crystal & symmetry & system & theory & electron effective mass [m_e] \\
\hline
RhTeCl & C2/m & sheet, 3-layer & optB88-vdW & 0.56 \\
Al3InGe4O14 & R-3m & - & TM & 0.26 \\